{"compound": "Ti4MoAl", "space_group": "P4/mmm", "method": "DFT (r2SCAN)", "heat of formation [eV per atom]": -0.17}
{"compound": "Ga3In2As4Sb", "space_group": "R3m", "system": "+2% equibiaxial strain in (0001), other strain components zero", "method": "hybrid DFT (HSE06)", "energy difference ΔE with respect to the unstrained lattice [meV per atom]": 8.910, "mean biaxial stress (tension positive) [GPa]": 2.589}
{"compound": "GaCu2BSe4", "space_group": "I-4", "method": "r²SCAN+SOC", "volume per atom [Å³/atom]": 19.3}
{"compound": "Sc2HgSe2Te2", "space_group": "C2", "method": "hybrid DFT (HSE06)", "calculated band gap E_g [eV]": 1.75}